First-principles data

## Cs2GeP2O7 (space group Pba2, #32)
r2SCAN results
volume: 17.9 Å³ per atom

## hexagonal Ta2N (space group P-31m, #162), wavelength: 633, thickness: 10
PBEsol, from the optical spectrum results
plasma energy of the free electrons: 4.03 eV

## K2Ir4BP3 (space group P4mm, #99)
r2SCAN results
formation energy: -0.62 eV per atom

## NaGaPb2 (space group C2221, #20)
r2SCAN+rVV10 results
density: 7.19 g/cm³
energy above competing phases: 89 meV/atom
cohesive energy: 2.67 eV/atom
states at Fermi level: 0.07 per eV per atom